DFT results

Si(100)-(2×1), with one H on each dimer atom, etch step (*Si)2(*SiH)SiH + HCl(g) → (*Si)2SiHCl + *SiH2 (HCl breaking the Si-Si dimer bond; doped with P; P in place of a subsurface Si, two bonds from the site), 1.18 nm² cell by HSE06-D3(BJ)//r2SCAN+rVV10 (remark: a state is metallic, and so sensitive to the k-mesh; its electronic state is in doubt; its k-points omit Γ, so the gap may be too wide) → calculated gap of the thin slab with its surface states (before the step) 0.00 eV
β-Si3N4(0001) with 6.0 × 10¹⁴ NH2/cm² and 6.0 × 10¹⁴ NH/cm², etch step (*N)2(*NH)Si(CF3) + HCl(g) → (*N)2(*NH)SiCl + CHF3(g) (HCl replacing CF3), simulation cell of 1.50 nm² by r2SCAN+rVV10 → calculated gap of the thin slab with its surface states (before the step) 4.00 eV, calculated gap of the thin slab with its surface states (at the transition state) 2.88 eV, calculated gap of the thin slab with its surface states (after the step, with any gaseous product gone) 3.91 eV
α-quartz SiO2(0001) with 9.7 geminal silanols per nm², etch step (*O)Si(OH)3 + H2O(g) → *OH + Si(OH)4(g) (H2O breaking the last Si-O back bond, with a neighbouring group of the surface as the proton's relay; once the site has reacted with 1 H2O), 1.44 nm² cell by HSE06-D3(BJ)//r2SCAN+rVV10 → calculated gap of the thin slab with its surface states (before the step) 7.48 eV, highest occupied level of the slab (before the step, relative to vacuum) -8.87 eV, lowest unoccupied level of the slab (before the step, relative to vacuum) -1.38 eV, calculated gap of the thin slab with its surface states (at the transition state) 7.00 eV, calculated gap of the thin slab with its surface states (after the step, with any gaseous product gone) 7.41 eV, highest occupied level of the slab (after the step, with any gaseous product gone, relative to vacuum) -9.06 eV